DFT-LDA run on InSbSe₃, V_Sb (q = 0) center in a sheet, 35-atom simulation cell (remark: doubtful) finished: work function Φ = 5.68 eV
HSE run on CaAu₃Zn₃, (0001)-cut slab, ca. 10 Å thick, in the ordered crystal's own setting, outermost Ca sites occupied by Sr finished: work function Φ = 2.80 eV
BEEF-vdW run on Ta₂Ru₃Al(101) (P4/mmm), 11.8 Å thick film finished: work function Φ = 4.02 eV
HSEsol run on La₂AsSb, (110)-cut slab, ~9 Å thick ({100} of the parent cubic lattice) (remark: doubtful: this k-mesh is coarse for a metal) finished: work function Φ = 3.91 eV
GGA-PBEsol run on Y4AsTe3 (I4/mmm), (100) surface, 12.0 Å film finished: work function Φ = 3.22 eV
r²SCAN run on PtPdTeSe3 (Pc), (010) surface, 18.0 Å film finished: work function Φ = 4.78 eV
r²SCAN run on MgLaPd₂(112̄0) (R3̄m), 9.0 Å thick film finished: work function Φ = 3.53 eV
r²SCAN+rVV10 run on NbFe₂Te₃ (P2₁/m), 2D sheet, number of layers: 2 finished: work function Φ = 4.59 eV
GGA-PBEsol run on IrSn4 (Ccce), (010) surface, 5.7 Å film finished: work function Φ = 4.21 eV
GGA-PBEsol run on W₂Co(101) (I4/mcm), 3.7 Å thick film finished: work function Φ = 4.73 eV
GGA-PBEsol run on dihafnium nitride(001) (Pnnm), 8.0 Å thick film finished: work function Φ = 3.35 eV
HSE run on Mg₃ZnAl₃(101̄1) (P6₃/m), 7.7 Å thick film finished: work function Φ = 3.96 eV